Task: estimate the HSE06 hybrid DFT result for the (001) surface of Y3Fe4Ga4 in I-43m (film thickness 3.6 Å) (remark: doubtful: it includes the strain energy of another functional's geometry).
Answer: surface energy 1.25 J/m²

Task: estimate the DFT (PBEsol) result for the (010) surface of CdSiN2 in Pna21 (6.7 Å film).
Answer: surface energy 1.86 J/m²